{"compound": "cobalt(II) bromide", "system": "2D form, in the CoCl2 lattice", "method": "PBEsol", "density of states within about 0.2 eV of the Fermi level [states/eV per atom]": 1.742, "spin polarisation near the Fermi level [%]": -77.74, "largest spin moment on one atom [μB]": 2.287}
{"compound": "platinum monogermanide", "space_group": "F-43m", "system": "at 4 GPa", "method": "PBE", "density of states within about 0.2 eV of the Fermi level [states/eV per atom]": 0.413, "mean Fermi velocity [10⁵ m/s]": 9.638}
{"compound": "ordered HfGe0.5Si1.5", "space_group": "C2", "system": "in the Ti2GeSi3 lattice", "method": "PBE", "density of states within about 0.2 eV of the Fermi level [states/eV per atom]": 0.274}
{"compound": "ordered Sr0.5Ca0.5RuO3", "space_group": "I-42m", "system": "+1% strain applied along the [100] axis", "method": "LDA", "density of states within about 0.2 eV of the Fermi level [states/eV per atom]": 0.823, "energy relative to the unstrained cell [meV/atom]": 0.326, "uniaxial stress, positive in tension [GPa]": 1.332}
{"compound": "CuPtS2", "space_group": "P-3m1", "method": "TPSS", "density of states within about 0.2 eV of the Fermi level [states/eV per atom]": 0.498, "mean Fermi velocity [10⁵ m/s]": 5.197}
{"compound": "Ti3Co3GeSi2", "space_group": "P-62m", "system": "at 12 GPa", "method": "PBE", "density of states within about 0.2 eV of the Fermi level [states/eV per atom]": 0.695}
{"compound": "PdNi3Si4", "space_group": "Pm", "system": "+1.2% strain applied along the [001] axis", "method": "r2SCAN", "density of states within about 0.2 eV of the Fermi level [states/eV per atom]": 0.296, "energy relative to the unstrained cell [meV/atom]": 0.711, "uniaxial stress, positive in tension [GPa]": 1.835}
{"compound": "Ru2PdNiSi2", "space_group": "P-6m2", "method": "PBE", "density of states within about 0.2 eV of the Fermi level [states/eV per atom]": 0.711}
{"compound": "YAlGe", "space_group": "Cmcm", "method": "vdW-DF-C09", "density of states within about 0.2 eV of the Fermi level [states/eV per atom]": 0.259}
{"compound": "W2MoTi3Si3", "space_group": "I4mm", "method": "MS2", "density of states within about 0.2 eV of the Fermi level [states/eV per atom]": 0.795}
{"compound": "Y2GaSn2Bi", "space_group": "Amm2", "method": "r2SCAN", "density of states within about 0.2 eV of the Fermi level [states/eV per atom]": 0.342}
{"compound": "NiMn", "space_group": "R-3m", "system": "(0001)-plane biaxial strain: -3%", "method": "PBE", "density of states within about 0.2 eV of the Fermi level [states/eV per atom]": 1.540, "mean Fermi velocity [10⁵ m/s]": 2.988}
{"compound": "Mo2Co", "space_group": "Fm-3m", "system": "at 4.5 GPa", "method": "PBEsol", "density of states within about 0.2 eV of the Fermi level [states/eV per atom]": 1.231}
{"compound": "Sr2ZrRuO6", "space_group": "C2/m", "method": "PBE", "density of states within about 0.2 eV of the Fermi level [states/eV per atom]": 0.260, "spin polarisation near the Fermi level [%]": -98.21, "largest spin moment on one atom [μB]": 1.410}
{"compound": "ordered In0.5Ga0.5Se", "space_group": "P4/mmm", "method": "r2SCAN", "density of states within about 0.2 eV of the Fermi level [states/eV per atom]": 0.374}
{"compound": "PdNiSi2", "space_group": "P2_1/m", "method": "LDA", "density of states within about 0.2 eV of the Fermi level [states/eV per atom]": 0.323}
{"compound": "KLiMoCl6", "space_group": "F-43m", "method": "PBEsol", "density of states within about 0.2 eV of the Fermi level [states/eV per atom]": 0.495, "spin polarisation near the Fermi level [%]": 100}
{"compound": "Pt2Au2CdGe", "space_group": "P-6m2", "system": "at 4.5 GPa", "method": "PW91", "density of states within about 0.2 eV of the Fermi level [states/eV per atom]": 0.389}
{"compound": "Sc2AlP3", "space_group": "P-6m2", "system": "in the Sc2AlAs3 lattice", "method": "optB88-vdW", "density of states within about 0.2 eV of the Fermi level [states/eV per atom]": 0.180}
{"compound": "NaCa", "space_group": "P4/mmm", "system": "in the SrCa lattice", "method": "PBE", "density of states within about 0.2 eV of the Fermi level [states/eV per atom]": 0.825}
{"compound": "AgSb2Au", "space_group": "Cmmm", "method": "PBEsol", "density of states within about 0.2 eV of the Fermi level [states/eV per atom]": 0.389, "mean Fermi velocity [10⁵ m/s]": 12.19}
{"compound": "AuAlSn2O6", "space_group": "Pmm2", "system": "at 5 GPa", "method": "PBEsol", "remark": "doubtful", "density of states within about 0.2 eV of the Fermi level [states/eV per atom]": 0.161}
{"compound": "Sr2NbTiO6", "space_group": "P4/mmm", "system": "+3% biaxial strain in the (001) plane", "method": "r2SCAN", "density of states within about 0.2 eV of the Fermi level [states/eV per atom]": 0.227, "energy relative to the unstrained cell [meV/atom]": 26.87, "mean in-plane stress, positive in tension [GPa]": 10.57}
{"compound": "BiP6", "space_group": "C2/m", "system": "+1.5% uniaxial strain along [001]", "method": "PBEsol", "density of states within about 0.2 eV of the Fermi level [states/eV per atom]": 0.406, "energy relative to the unstrained cell [meV/atom]": 0.522, "uniaxial stress, positive in tension [GPa]": 0.583}
{"compound": "TaWS3Se", "space_group": "P3m1", "method": "rev-vdW-DF2", "density of states within about 0.2 eV of the Fermi level [states/eV per atom]": 0.414}
{"compound": "PtPdNi2Ge4", "space_group": "Pm", "system": "-2.4% strain applied along the [010] axis", "method": "PBEsol", "density of states within about 0.2 eV of the Fermi level [states/eV per atom]": 0.326, "uniaxial stress, positive in tension [GPa]": -2.157}
{"compound": "Mn2FePt3", "space_group": "Cmmm", "method": "PBE", "density of states within about 0.2 eV of the Fermi level [states/eV per atom]": 1.104, "spin polarisation near the Fermi level [%]": 16.24, "largest spin moment on one atom [μB]": 3.090}
{"compound": "Heusler TiFe2Sn", "space_group": "Fm-3m", "system": "+1% equibiaxial strain in (001), other strain components zero", "method": "PBEsol", "remark": "doubtful", "density of states within about 0.2 eV of the Fermi level [states/eV per atom]": 0.150, "energy relative to the unstrained cell [meV/atom]": 3.290}
{"compound": "Nb3V3Fe2", "space_group": "R3m", "system": "on the lattice of Nb3V3Ru2", "method": "revPBE", "density of states within about 0.2 eV of the Fermi level [states/eV per atom]": 0.896}
{"compound": "Sn4SiC3", "space_group": "Pmm2", "method": "LDA", "density of states within about 0.2 eV of the Fermi level [states/eV per atom]": 0.373}
{"compound": "Heusler LiPd2Ge", "method": "r2SCAN", "density of states within about 0.2 eV of the Fermi level [states/eV per atom]": 0.415, "mean Fermi velocity [10⁵ m/s]": 7.699}
{"compound": "CoNiSi4", "space_group": "P4/mmm", "system": "-1% biaxial strain in the (001) plane", "method": "PBEsol", "density of states within about 0.2 eV of the Fermi level [states/eV per atom]": 0.175, "energy relative to the unstrained cell [meV/atom]": 2.087, "mean in-plane stress, positive in tension [GPa]": -2.576}